Computed values

formula	space group	method	remark	result
CaCrC2O6	P-1	r2SCAN + SOC	-	magnetocrystalline anisotropy energy per unit volume 0.55 MJ/m³; magnetic anisotropy energy (MAE) 0.39 meV per magnetic atom
PuO5N	Imm2	r2SCAN+rVV10	-	average QTAIM atomic volume of Pu 16.2 Å³; average QTAIM atomic volume of N 5.0 Å³; average QTAIM atomic volume of O 15.3 Å³
BaSb3	C2/m	r2SCAN+rVV10	-	compression modulus 32 GPa
ZnCu3Pt2	P2_1/m	r2SCAN	-	mean Bader effective charge QB of Pt -0.65 e; mean Bader effective charge QB of Cu 0.25 e; mean Bader effective charge QB of Zn 0.56 e
C16H34N6O4S2	P-1	r2SCAN+rVV10	-	EFG Vzz (S) 21.8 ×10²¹ V/m²; electric field gradient asymmetry η at the sulfur nucleus 0.46; absolute value of eQV_zz/h at the sulfur nucleus 36.7 MHz; maximum sulfur nuclear quadrupole resonance (NQR) frequency 19.0 MHz
CuPdHfSi2	I-4m2	r2SCAN	metallic, and in good metals electrons carry most of the heat	electron thermal conductivity ke at 300 K (WF law) 45 W/(m K); Pugh's ratio B/G 2.38; longitudinal elastic wave velocity (vl) 5.42 km s⁻¹; shear-wave speed cs 2.81 km s⁻¹; average acoustic velocity 3.15 km s⁻¹; T_Debye 382 K; theoretical minimum κL 1.0 W/(m K)
Sn2AgKCl6	P1	r2SCAN+rVV10	-	electron density-of-states effective mass 1.8 m_e; effective conduction band density of states (300 K) 5.9e+19 per cm³; spacing of the two lowest CBs 0.13 eV; hole effective mass 1.4 m_e; valence-band density-of-states effective mass 1.5 m_e; 300 K effective density of valence-band states NV 4.7e+19 per cm³
ZrCu2Ba2Se5	C2/m	r2SCAN+rVV10	-	elastic shear modulus 29.4 GPa; tensile modulus 74.5 GPa; Poisson coefficient 0.27; calculated density 5.98 g/cm³; K 53.4 GPa; AU 0.51